## Fe4CoB2P (I4/mcm)
r²SCAN results
shear modulus μ: 99 GPa
E: 253 GPa

## AgBi2SbO6 (P-1)
r2SCAN+rVV10 results
calculated bandgap: 2.42 eV